SrCoPdGa (space group Pmm2), 1 + 1 superlattice / r²SCAN / mean nearest-neighbour (NN) distance of cobalt for a coordination number of 6: 2.501 Å